Simulation summary

Formula; Space group; Theory; Calculated lowest direct energy gap at the G0W0 level including spin–orbit interaction [eV]; Calculated G₀W₀+SOC gap difference E_g(direct) − E_g(fundamental) [eV]
monoclinic WRb₂O₄; C2/m; G0W0 from r2SCAN (with r2SCAN's spin-orbit coupling added); 7.56; 0.17
monoclinic LaGeSe₃; P2₁/c; G0W0 from r2SCAN (with r2SCAN's spin-orbit coupling added); 3.15; 0.44